BaPb2P2 [P-3m1]; r²SCAN+rVV10; magnetization M: 0.00 μ_B/atom
BiCO2I3 [R32]; r²SCAN+rVV10; magnetization M: 0.00 μ_B/atom